First-principles data

the reaction Ru(CO)5* → Ru(CO)4* + CO* on Al-terminated RuAl(100) precovered with 22.3 Ru per nm², 1.61 nm² cell by harmonic transition-state theory on rev-vdW-DF2 (remark: this method missed its lab check on clean surfaces' barriers; the program warned about an electronic state; an adsorbed state may be short-lived; it may split as it lands; the search may have missed a lower arrangement of the layer; no saddle was found on the path; may be too fast, as any rise to the separated fragments isn't counted) → log10 of the forward rate constant in s⁻¹ (200 °C) 11.5, log10 of the forward rate constant in s⁻¹ (300 °C) 11.8, log10 of the forward rate constant in s⁻¹ (400 °C) 12.0
clean GaAs(110), reaction AsH2C(CH3)3(g) → AsHC(CH3)3* + H* (dissociative adsorption; AsHC(CH3)3 goes to the Ga atom and H to the As atom) at two bonded surface atoms (bare Ga and bare As), 1.35 nm² cell by r2SCAN+rVV10 → Bader charge of the reacting Ga atom at the transition state 0.70 e, Bader charge of the reacting H atom at the transition state -0.02 e
amorphous InGaZnO_x (In/Ga/Zn molar ratio 3/1/2), O atom (bonded to 4 In and 1 Zn; to 3 In and 1 Zn without the defect; 3.10 Å from the defect) at an O vacancy holding two H (charge +2; as one H on metal and a hydroxyl; the missing O was bonded to 4 In; nearest metals In at 2.1 Å, In at 2.3 Å, In at 2.3 Å, In at 2.6 Å and Ga at 3.5 Å) by HSE06 on r2SCAN geometries (remark: such values missed their lab check; a learned potential made the glass) → quadrupole coupling C_Q of ¹⁷O 2.13 MHz
a shorted capacitor of tetragonal (P4mm) PbZr0.5Ti0.5O3 (001) between Cr(001) electrodes, 17 cation planes thick, ending in PbO, ordered alloy, bcc Cr strained to fit the film, abrupt single-domain model, planes counted from the interface that the polarization points away from by r2SCAN+rVV10 (remark: not checked against measurements) → out-of-plane polar cation-anion offset in cation plane 1 0.56 Å, out-of-plane polar cation-anion offset in cation plane 2 0.37 Å, out-of-plane polar cation-anion offset in cation plane 3 0.50 Å, out-of-plane polar cation-anion offset in cation plane 4 0.37 Å, out-of-plane polar cation-anion offset in cation plane 5 0.50 Å, out-of-plane polar cation-anion offset in cation plane 6 0.37 Å
Si_C near the 4H-SiC(11-20)/SiO2 interface, 3.8 Å into the 4H-SiC from interface 1, at a site bonded to 4 Si, Fermi level at the VBM of 4H-SiC, against Si and graphite by HSE06 (remark: one site in one model; not checked against measurements) → formation energy (charge +2) 4.16 eV, formation energy (charge +1) 3.99 eV, formation energy (charge 0) 4.27 eV
Ni2Al3 (P-3m1), interstitial Ru next to a vacancy of Al, vacancy on the 1a Al site, in a hole beside the vacant site by PBEsol + defect scattering theory (remark: not checked against measurements) → residual resistivity in the dilute limit (averaged over directions) 29.1 μΩ cm per at.%
hydroxylated m-HfO2(-111) slab with 2.3 singly coordinated and 2.3 bridge-bonded OH groups per nm² of surface, surface O atom (bonded to 3 Hf, and to Zr of the adsorbate; 1.5 Å below the adsorbate-free surface's top heavy atom) beside the adsorbed product of the step O-H* + O-Zr(NMe2)3* → (O)2Zr(NMe2)2* + HNMe2 (earlier: Zr(NMe2)4 binds at O-H and loses NMe2 as HNMe2), 0.76 nm⁻² coverage by r2SCAN ΔSCF on r2SCAN+rVV10 geometries (remark: its lab check passed, but had no case like this; the product may have lower forms) → core-level O 1s binding energy (from the vacuum level of the adsorbate-free surface, calibrated to one measured line) 535.27 eV, core-level O 1s binding-energy shift (relative to the substrate's own line) 0.07 eV, initial-state part of the O 1s shift (relative to the substrate's own line) 0.06 eV, final-state (screening) part of the O 1s shift (relative to the substrate's own line) 0.01 eV
cubic Nb (Im-3m), isolated [100] wire in vacuum, 2.05 nm in diameter,, 60 atoms per unit cell by PBEsol on rescaled r2SCAN geometries → density of states at the Fermi level 1.17 states/(eV atom)
reaction Ru(hfac)2(CO)2(g) + BH3(g) → Ru(s) + BH2OC(CF3)(CHC(CF3)(O))(g) + Hhfac(g) + 2 CO(g), Hhfac: hexafluoroacetylacetone (enol), hfac: hexafluoroacetylacetonate by ωB97M-V with measured sublimation enthalpies (remark: this method missed its lab check) → reaction enthalpy at 298 K -0.59 eV
reaction Co(acac)2* → Co(acac)* + acac* on Co/Si-terminated CoSi(100) precovered with 1.9 acac per nm², 1.56 nm² cell, acac: acetylacetonate by harmonic transition-state theory on optB88-vdW//rev-vdW-DF2 (remark: the same calculation in rev-vdW-DF2 missed its lab check on clean surfaces' barriers; a lower path may have been missed; only an estimate, as no saddle converged; may be too fast, as any rise to the separated fragments isn't counted) → log10 of the forward rate constant in s⁻¹ (200 °C) -13.3, log10 of the forward rate constant in s⁻¹ (300 °C) -8.9, log10 of the forward rate constant in s⁻¹ (400 °C) -5.8, log10 of the reaction probability per collision from the gas (300 °C, if the layer doesn't block it) -17.0
isolated slab with 6 metal-atom layers built from bulk ferroelectric Pca21 HfO2 in the (100) orientation, Sm-doped in the outermost cation plane, 2 Hf replaced and 1 O removed per 1×2 cell of 51 Å², no adsorbates, polar axis c by LDA on r2SCAN+rVV10 geometries (remark: the same calculation in r2SCAN+rVV10 missed its lab check; the doped film is only metastable; the doped film is only metastable with the dopants in the middle; includes a rearrangement of a face with the dopants in the middle) → segregation energy from the film's middle (negative if favorable) -1.005 eV per Sm
GaN, indium–magnesium defect pair (In_Ga–Mg_Ga), charge 0, spin 1/2, about C1 symmetry, nucleus: Ga with 4 N at 1.92 to 1.95 Å, 5.05 Å from the atom with the most spin by DD-PBE0 on HSE06 geometries (remark: may not be the lowest state of this charge; the cell is far too small for this state; sensitive to the k-mesh) → quadrupole coupling eQVzz/h of ⁶⁹Ga -8.97 MHz, net spin on the atom (in its Voronoi cell) -0.001 electrons
Rh(cyclo[C(CHCH3)CHCHCHCH])(chd)* → Rh(chd)* + cyclo[C(CHCH3)CHCHCHCH]* on Rh(100), chd: 1,3-cyclohexadiene by harmonic transition-state theory on r2SCAN+rVV10//rev-vdW-DF2 (remark: the same calculation in rev-vdW-DF2 missed its lab check on barriers; a bond is so stretched that an adsorbate may be little more than its pieces; an adsorbate's ring lies on the surface, and has nearly left its metal; the barrier may be far too high, as the path may not begin at the reactant's lowest pose; the path may not begin at the reactant's pose; DFT didn't follow the whole path) → log10 of the forward rate constant in s⁻¹ (200 °C) 6.9, log10 of the forward rate constant in s⁻¹ (300 °C) 7.9, log10 of the forward rate constant in s⁻¹ (400 °C) 8.6
single Ti adatom on Ti(0001) under 1.5% biaxial tensile strain by PBEsol → distance to the nearest Ti atom (at its lowest site) 2.22 Å, height above the clean surface's outermost atom (at its lowest site) 1.80 Å, magnitude of its Hirshfeld spin moment (at its lowest site) 1.19 μB
Rh interstitial in a-Sc2O3, in charge state +1, EF = (E_VBM + E_CBM)/2, averaged over the most favourable site per cell by r2SCAN (remark: not checked against measurements; a learned potential made the glass; the glass settled further in some cells) → solution energy (against bulk Rh) 1.93 eV, solution energy (against a free Rh atom) -3.48 eV
interstitial O near the interface of amorphous Al2O3 on bixbyite In2O3(001), 7.5 Å into the bixbyite In2O3 from interface 1, bonded to 1 In + 2 O at charge +2, bonded to 4 In at charge -2 by HSE06 (remark: one site in one model; a metastable level; the defect moves or rebonds away from this site; its depth differs with its charge; this method missed its lab check) → transition level above valence band of bixbyite In2O3 (-1/-2) 1.97 eV, transition level below conduction band of bixbyite In2O3 (-1/-2) 0.63 eV, transition level above valence band of amorphous Al2O3 (-1/-2) 2.06 eV, transition level below conduction band of amorphous Al2O3 (-1/-2) 3.38 eV
hydrogen incorporated at one Si lattice site 0.4 Å beneath the ZrSi2(021) surface (Si-terminated), axes c < a < b, H sits at the side of the vacancy, whose formation is included by rev-vdW-DF2 (remark: this method missed its lab check on pure metals) → substitution energy (H taken from gaseous ½ H2, Si returned to solid Si) 0.63 eV, segregation energy (from the like site 5.3 Å deep, negative if this site is favored) -1.56 eV
cubic ordered AlSb0.75As0.25 (P-43m), iodine on the arsenic site (I_As), ordered phase of the alloy by DD-RSH-CAM (remark: a charge may not be stable) → zero phonon line (hole capture at charge +1) 1.17 eV, relaxation energy (hole capture at charge +1) 0.56 eV, mean phonon energy (hole capture at charge +1) 13 meV, lower bound on the Huang Rhys factor (hole capture at charge +1) 43.5, classical barrier to nonradiative capture (hole capture at charge +1) 0.16 eV, emission peak if radiative (hole capture at charge +1) 0.61 eV
indium zinc oxide (amorphous, 1 In per 5 Zn), Zn atom (bonded to 4 O; 3.45 Å from the defect) at an O vacancy (charge +2; the missing O was bonded to 4 Zn; nearest metals Zn at 2.2 Å, Zn at 2.2 Å, Zn at 2.3 Å, Zn at 2.6 Å and In at 2.9 Å) by LAK on r2SCAN geometries (remark: such values missed their lab check; a learned potential made the glass) → quadrupole coupling C_Q of ⁶⁷Zn 11.9 MHz
Ti(CH3)Cl3_ad → TiCl3_ad + CH3_ad on C-precovered Al3Ti(110) (Al-term., 10.7 C_ad/nm²), slab area 1.4 × 10⁻¹⁴ cm² per cell by harmonic transition-state theory on optB88-vdW//rev-vdW-DF2 (remark: the same calculation in rev-vdW-DF2 missed its lab check on clean surfaces' barriers; the surface itself rearranges; the layer rearranges into a lower form than its reference; an adsorbed state may be short-lived; it may split as it lands; the layer has a lower arrangement that the search missed; counts from the reactant's rearranged layer; the top may be too high, as its layer is in a higher form than the reactant's; may include a further rebuilding of the surface) → log10 of the forward rate constant in s⁻¹ (200 °C) 7.6, log10 of the forward rate constant in s⁻¹ (300 °C) 8.7, log10 of the forward rate constant in s⁻¹ (400 °C) 9.4
GaP, oxygen–silicon defect pair (O_P–Si_Ga), charge -1, spin 1/2, about C1 symmetry, nucleus: Ga with 4 P at 2.37 to 2.39 Å, 4.25 Å from the atom with the most spin by DD-PBE0 on HSE06 geometries (remark: this charge is never the stable one) → net spin on the atom (in its Voronoi cell) 0.029 electrons
amorphous ZnSnO3 network, reaction Zn-O + H2 → Zn-H + H-O of one molecule with one Zn-O bond, at a representative 2.06 Å Zn–O bond, with the attacked Zn coordinated by 5 O, and the leaving O by 2 Sn and 2 Zn at 104°, 109° and 110° to that bond by transition-state theory on r2SCAN+rVV10 (remark: not checked against measurements; a learned potential made the glass; the search is unsure in glasses with a metal; reducing the cations instead may be far more favourable; the attacked bond doesn't fully break; a higher saddle may lie on the way; no tunnelling or back reaction) → log10 of the rate constant in s⁻¹ (once the molecule is beside the bond, 400 °C) 7.0, log10 of the rate per bond in s⁻¹ (in equilibrium with the gas at 1 bar, 400 °C) -5.7, log10 of the rate constant in s⁻¹ (once the molecule is beside the bond, 900 °C) 9.3, log10 of the rate per bond in s⁻¹ (in equilibrium with the gas at 1 bar, 900 °C) -0.5
Si, carbon–cobalt defect pair (C_Si–Co_i), M_tot = 2 μ_B at q = +1, M_tot = 1 μ_B at q = 0 by DD-r2SCAN (remark: the pair isn't bound at some charges; such values missed their lab check) → vertical emission energy if radiative (electron capture at charge +1) 0.39 eV, vertical photoionization energy (electron release from charge 0) 1.03 eV, vertical emission energy if radiative (hole capture at charge 0) 0.12 eV, vertical photoionization energy (hole release from charge +1) 0.76 eV
Ir(111) with no preadsorbed species, band of the Mo-O stretch of O bonded to Ir and Mo (one mode per cell) at the reacting site after the step MoO2Cl* → MoO2* + Cl* (earlier: MoO2Cl2 dissociates at its bond to Cl), computational cell 1.0 nm² in area by rev-vdW-DF2 (remark: the product may have lower forms) → mean length of the stretching bonds 1.812 Å
gallium zinc oxide (amorphous, 1 Ga per 1 Zn), Ga atom (bonded to 4 O; 3.25 Å from the defect) at interstitial H (charge -1; as H on metal; nearest metals Zn at 1.6 Å, Zn at 1.7 Å, Ga at 2.8 Å, Ga at 3.3 Å and Zn at 3.4 Å) by HSE06 on r2SCAN geometries (remark: such values missed their lab check; a learned potential made the glass; usually not the lowest form at this charge; includes a lasting rearrangement of the glass) → quadrupole coupling C_Q of ⁷¹Ga 13.2 MHz
ferroelectric o-phase (Pca21) ZrO2 (001) layer between two grounded W (110) contacts, 8 cation planes thick, bcc W strained to fit the film, abrupt single-domain model, polarization counted from cubic fluorite, with 1/2 N added for each outermost cation at its top interface, polarized toward the top interface, planes counted from the interface that the polarization points away from by r2SCAN+rVV10 (remark: not checked against measurements) → density of states at the Fermi level in cation plane 1 0.093 per eV per cation, density of states at the Fermi level in cation plane 2 0.0058 per eV per cation, density of states at the Fermi level in cation plane 3 0.00029 per eV per cation, density of states at the Fermi level in cation plane 4 2.3e-05 per eV per cation, density of states at the Fermi level in cation plane 5 2.5e-05 per eV per cation, density of states at the Fermi level in cation plane 6 0.00037 per eV per cation
indium gallium oxide (amorphous, 1 In per 2 Ga), O atom (bonded to 3 Ga; 3.78 Å from the defect) at interstitial H (charge +1; as a hydroxyl; nearest metals Ga at 2.4 Å, Ga at 2.5 Å, In at 3.0 Å, Ga at 3.2 Å and Ga at 3.3 Å) by HSE06 on r2SCAN geometries (remark: such values missed their lab check; a learned potential made the glass; includes a lasting rearrangement of the glass) → quadrupole coupling C_Q of ¹⁷O 4.35 MHz
the reaction Ti(N(CH3)2)2Cl2(g) + 3/2 N2H4(g) → TiN(s) + 2 CH3NCH2(g) + 2 HCl(g) + 2 NH3(g) by optB88-vdW//rev-vdW-DF2 (remark: this method missed its lab check, putting depositions too far uphill) → electronic reaction energy 0.44 eV, reaction free energy with each gas at 1 bar (200 °C) -2.25 eV, reaction free energy with each gas at 1 bar (300 °C) -2.72 eV, reaction free energy with each gas at 1 bar (400 °C) -3.18 eV
4H-SiC, complex of phosphorus on the carbon site and vanadium on the silicon site, 4H polytype, charge +1, spin 1/2, on the quasi-cubic site of C and the quasi-cubic site of Si, about Cs symmetry, nucleus: Si with 4 C at 1.86 to 1.93 Å, 2.69 Å from the atom with the most spin, mean of 2 alike by PBEsol on HSE06 geometries (remark: the isotropic part lacks core polarization) → isotropic ²⁹Si hyperfine coupling a -34.2 MHz, axial ²⁹Si hyperfine coupling b (A∥ = a + 2b) -1.16 MHz
clean NiSi(010) surface (indexed in Pnma with b as the shortest axis), C atom (bonded to 2 H, N and C; one of 4 alike) of intact adsorbed Hf(NEtMe)4, 0.44 nm⁻² coverage by r2SCAN on r2SCAN+rVV10 geometries (remark: the thin slab distorts; the surface is metastable, as it has a lower form) → Bader charge of C (ground state) 0.42 e, range of the initial-state C 1s shifts over the like atoms (highest less lowest) 0.43 eV
amorphous Y2Si2O7 network, one Kr atom, at one cell's bottleneck, in a ring of 2 Y, 5 Si and 7 O atoms, centred 1.41 Å from the nearest atom of the undisturbed glass, closest contact Kr to O 2.57 Å by r2SCAN on r2SCAN+rVV10 geometries (remark: not checked against measurements; a learned potential made the glass; bonds of the glass change; a lower path may be missing) → barrier to permeation (highest point of the easiest path through the glass, relative to the free gas) 4.33 eV, barrier to diffusion (highest point of the easiest path through the glass, relative to the lowest site) 3.13 eV
gaseous NbF5(NHMe2), name: (dimethylamine)pentafluoroniobium by ωB97M-V without VV10//ωB97X-D3(BJ) (remark: not checked against measurements) → mean static electronic polarizability 11.4 Å³